First-principles data

1. rearranged form of amorphous Si3N4 with F and NH, one impact of a neutral 5 eV H atom, incident along the normal, on a line that passes 1.77 Å from H 0.7 Å above the top and 1.30 Å from N at the top, slab at 0 K, depths below the host's highest atom, negative above it: r2SCAN molecular dynamics (remark: one trajectory, not a mean; a learned potential made the glass) potential energy gain after 0.3 fs -0.02 eV, potential energy gain after 2.3 fs -0.02 eV, potential energy gain after 4.4 fs 0.06 eV, potential energy gain after 6.4 fs 0.45 eV, potential energy gain after 8.7 fs 1.42 eV, potential energy gain after 11.4 fs 3.06 eV
2. zinc blende Al0.67Sc0.33N with C on 2.08% of the anion sites and O on 2.08% of the anion sites, stress-free, one quasi-random Al32Sc16CN46O cell: r2SCAN+rVV10 effective coordination number of O 3.7, mean O bond length 1.979 Å, effective coordination number of C 4.0, mean C bond length 1.957 Å
3. protonolysis reaction Hf(CH₃O)Cl₃(g) + CH₃OH(g) → Hf(CH₃O)₂Cl₂(g) + HCl(g): CCSD(T)//ωB97X-D3(BJ) (remark: the same calculation in ωB97M-V missed its lab check on transition metals' reaction enthalpies) ΔH_rxn at 298 K 6.0 kJ/mol
4. OsAl in Pm3̄m, No. 221, Ga dopant on an Os site (Ga(Os)): r²SCAN partial charge on gallium from Bader analysis -0.42 e, atomic magnetic moment of gallium 0 μ_B, relaxation volume ΔV_rel 2.8 Å^3, shortest gallium-aluminum distance 2.70 Å, shortest gallium-osmium distance 2.96 Å
5. 4H-SiC slab with SiO₂-covered polar surfaces, C atom (bonded to 1 C at 1.66 Å and 3 Si at 1.91 to 1.94 Å; bonded to the added C; 6.4 Å into the 4H-SiC from the interface at the Si face (0001) of 4H-SiC) at C on Si's site (charge 0; 5.8 Å into the 4H-SiC from the interface at the Si face (0001) of 4H-SiC) in a stack: HSE06 ΔSCF (remark: atoms' shifts narrowly missed their lab check; one small model of the interface) ΔEB(C 1s) relative to the same atom in the defect-free system 0.68 eV
6. protonolysis reaction Si(CH₃)(NH₂)₃(g) + NH₃(g) → Si(NH₂)₄(g) + CH₄(g): ωB97X-D3(BJ) R_Si–C (reacting bond in reactant 1) 1.87 Å, Si–C Mayer bond order in the first reactant (reacting bond) 1.12, Si partial charge in the first reactant (Hirshfeld scheme) 0.45 e, H–N bond length (reacting bond, second reactant) 1.01 Å, H-N Mayer BO (reacting bond, reactant 2) 1.00
7. reaction Mo(CH2CHCH2)Cp(CO)2* + O* → Mo(cyclo[CCHCHCHCH])(CH2CHCH2)(CO)2* + OH* on Mo(110): harmonic transition-state theory on r2SCAN+rVV10//rev-vdW-DF2 (remark: the same calculation in rev-vdW-DF2 missed its lab check on barriers; an adsorbate's ring lies on the surface, and has nearly left its metal) common logarithm of the rate constant of the back reaction in s⁻¹ per site, at 300 °C and unit coverages 0.8
8. zinc blende gallium arsenide in F4̄3m, No. 216, Ru dopant on a Ga site (Ru(Ga)), in its lowest form at each charge: r²SCAN (+/0) thermodynamic transition level above the valence band edge 0.58 eV, pressure coefficient of the energy separation from the VBM up to the (+1/0) level -4 meV/GPa, pressure coefficient of EC − ε(+1/0) 114 meV/GPa
9. a-InGaZnO (In:Ga:Zn = 2:1:3), O atom (of those within 4 Å) whose 1s level changes most at an O vacancy (charge 0): LAK with a full core hole on r2SCAN geometries (remark: such values missed their lab check; a learned potential made the glass; some sites may ionize in a larger cell; some sites include a lasting rearrangement of the glass) arithmetic mean of the oxygen K-edge onsets of the 5 sites with bonds to 1 indium, 1 gallium and 2 zinc atoms (defined at 0.25 Mb, 1 eV spectral broadening, energy axis calibrated with the measured ZnO peak) 531.91 eV, centroid of the O K-edge X-ray absorption spectrum between 528 and 548 eV, broadened by 1 eV, aligned to the experimental peak of ZnO and averaged over 27 sites 538.43 eV, centroid energy Ec of the O K-edge X-ray absorption spectrum (integration window 528–548 eV, 1 eV broadening, measured ZnO peak as energy calibrant, smallest value for 27 sites) 538.13 eV, O K-edge XANES centroid energy (max. of 27 sites, range 528–548 eV, broadening 1 eV, calibrated to the expt. ZnO peak) 539.06 eV, dispersion (1 s.d.) of oxygen K-edge X-ray absorption centroids across 27 sites 0.21 eV, centre of gravity of the oxygen K-edge absorption spectrum in the range 528–548 eV (broadened by 1 eV, calibrated to the experimental ZnO peak), mean for the 3 sites with 2 In and 1 Ga nearest neighbours 538.34 eV
10. product complex of the gas-phase ligand exchange Rh(hfac)(CO)2 + SiH2Cl2 → RhCl(CO)2 + SiH2ClOC(CF3)(CHC(CF3)(O)), singlet; hfac: hexafluoroacetylacetonate: PW6B95-D3(BJ)//ωB97X-D3(BJ) (remark: not checked against measurements) enthalpy relative to the separated reactants at 298 K 1.7 kJ/mol
11. amorphous In-Ga-Zn oxide (In:Ga:Zn = 1:4:1), O atom (bonded to 2 Ga and 1 Zn; 3.91 Å from the defect) at an O vacancy holding one H (charge +1; as H on metal; the missing O was bonded to 2 Ga and 1 Zn; nearest metals Ga at 1.9 Å, Ga at 1.9 Å, Zn at 2.3 Å, Zn at 3.6 Å and Zn at 3.7 Å): r²SCAN (remark: such values missed their lab check; a learned potential made the glass) ¹⁷O quadrupole coupling C_Q (eQV_zz/h) 5.79 MHz, EFG asymmetry parameter η 0.42
12. a-InGaZnO (In:Ga:Zn = 2:3:1), Ga atom (neighbours O at 1.91, 1.92 and 2.04 Å; H at 1.53 Å; nearest metal Ga at 3.15 Å; 1.53 Å from the defect) at an O vacancy with one H 2.5 Å away (charge -1; as H on metal; the missing O was bonded to 2 Ga and 1 Zn; the metals nearest to the vacant site are Ga at 1.4 Å, Zn at 1.6 Å, Ga at 2.9 Å, Ga at 3.4 Å and Zn at 3.4 Å): LAK ΔSCF on r2SCAN geometries (remark: not checked against measurements; a learned potential made the glass; metals trap two of the electrons, and in HSE06 such forms are almost never as stable as charge +1; without the cell's charged background, about 0.2 eV higher per unit of positive charge) ΔEB(Ga 2p) with respect to the pristine-film Ga average 0.26 eV
13. a-Al₃O₃N, reaction Al-O + H2 → Al-H + H-O of one molecule with one Al-O bond, at one 1.84 Å bond picked as typical, with the attacked Al bonded to 3 O and 1 N, and the leaving O to 3 Al at angles of 112° and 141° to the bond: r2SCAN+rVV10 (remark: this method missed its lab check on reaction energies; a learned potential made the glass; other bonds change too; the search is unsure in glasses with a metal; the molecule falls apart with no barrier) Gibbs energy of reaction ΔrG (25 °C, all partial pressures 1 bar) 2.50 eV, Gibbs energy of reaction ΔrG (400 °C, all partial pressures 1 bar) 3.02 eV, Gibbs energy of reaction ΔrG (900 °C, all partial pressures 1 bar) 3.73 eV
14. gaseous SbMe2(NiPr2), name: (diisopropylamido)dimethylantimony: binary-encounter-Bethe (BEB) theory on G0W0 levels//ωB97X-D3(BJ) (remark: not checked against measurements) electron energy at which the ionization cross section peaks 69 eV
15. otherwise hydrogen-terminated Ge(001) 2x1 surface, reaction SiH3CH3(g) → SiH2CH3* + H* (dissociative adsorption; SiH2CH3 goes to the Ge atom and H to the Sn atom) at the two atoms of one dimer (bare Ge and bare Sn), 2.56 nm² cell: HSE06-D3(BJ)//r2SCAN+rVV10 with a ωB97M-V cluster correction (remark: r2SCAN+rVV10 missed its lab check on barriers) barrier height referenced to the adsorbed state 1.22 eV, ΔETS with reactants at infinite separation as reference 0.63 eV, reverse activation barrier Ea(rev) 2.17 eV, overall activation energy, largest rise from any state to a later one 1.22 eV
16. amorphous gallium-zinc oxide (1:2 Ga:Zn), O atom (bonded to 2 Ga and 1 Zn; to 2 Ga and 2 Zn without the defect; 3.00 Å from the defect) at interstitial H (charge -1; as H on metal; nearest metals Zn at 1.6 Å, Zn at 2.0 Å, Zn at 2.4 Å, Ga at 2.5 Å and Ga at 2.9 Å): HSE06 on r2SCAN geometries (remark: such values missed their lab check; a learned potential made the glass; usually not the lowest form at this charge; includes a lasting rearrangement of the glass) ¹⁷O quadrupole coupling C_Q (eQV_zz/h) 5.20 MHz